Simulation summary

compound	system	method	remark	adsorption energy of the intact molecule, negative when bound [eV]
amorphous HfO2 film surface with an areal OH density of 6.7/nm²	trimethylindium adsorbed on a full inhibitor layer of aniline (bound by aniline + OH* → C6H6N* + H2O; 4.2 per nm²), less one molecule per cell,, 1.19 nm² surface unit cell	r²SCAN+rVV10	not checked against measurements; one patch of a glass that a learned potential made	-0.81
amorphous Al2O3 film surface with an areal OH density of 7.2/nm²	WOCl4 adsorbed on a full inhibitor layer of (dimethylamino)trimethylsilane (bound by SiMe3(NMe2) + H* → SiC3H9* + C2H7N; 2.7 per nm²), 1.11 nm² surface unit cell	HSE06-D3(BJ)//r²SCAN+rVV10	not checked against measurements; one patch of a glass that a learned potential made; the slab has a lower form	-0.88
W(110) (clean surface)	HfCl4 adsorbed on a full inhibitor layer of 1-octanethiol (bound by OctSH → C8H17S* + ½ H2; 6.1 per nm²), less one molecule per cell,, 1.48 nm² surface unit cell	rev-vdW-DF2//r²SCAN+rVV10	not checked against measurements	-0.22
methylated a-SiO2 (SiOCH model, 2.8 Si-CH3/nm², 1.4 OH/nm²) after the reaction O-H* + WCl5 → O-WCl4* + HCl	H2 adsorbed, 1.45 nm² surface unit cell	optB88-vdW//r²SCAN+rVV10	not checked against measurements; one patch of a glass that a learned potential made; the reference surface relaxed to a lower form; the slab may have a lower form	-0.04